{"compound": "magnesium manganese palladium oxide (MgMn2PdO6)", "space_group": "Cmmm", "method": "r2SCAN+U", "maximum on-site magnetic moment [μB]": 2.79, "saturation magnetisation μ_0M_s [T]": 0.69, "magnitude of the spin polarization at the Fermi level [%]": 58, "FM stabilisation energy against the most favourable competing order [meV per magnetic atom]": 8.5}